First-principles data

SOGGA11 run on tetragonal Co-Ag-Ni compound Co2AgNi (space group P4/mmm) finished: magnetic moment per atom = 1.0 μB per atom
vdW-DF2 run on trigonal hafnium tungsten selenide HfW2Se8 (space group P-3m1) finished: formation energy per atom = -0.4 eV per atom